{"compound": "Zn on Hf's site near the interface of amorphous HfO2 on amorphous InGa3Zn2O8", "system": "1.7 Å into the amorphous HfO2 from interface 1, at a site bonded to 6 O", "method": "TASK", "remark": "one site in one model; a metastable level in HSE06; not converged with the cell's size; the same calculation in HSE06 missed its lab check", "thermodynamic transition level ε(-1/-2) relative to the valence band maximum of amorphous InGa₃Zn₂O₈ [eV]": 0.76}
{"compound": "an O vacancy with added N near the interface of amorphous Al2O3 on amorphous InGa3Zn2O8", "system": "1.2 Å into the amorphous Al2O3 from interface 1", "method": "TASK", "remark": "one site in one model; a metastable level in HSE06; the passivant doesn't stay bonded at the defect; includes a wider rearrangement of the stack; an unsure charge correction; the same calculation in HSE06 missed its lab check", "thermodynamic transition level ε(+4/+3) relative to the valence band maximum of amorphous InGa₃Zn₂O₈ [eV]": 1.10}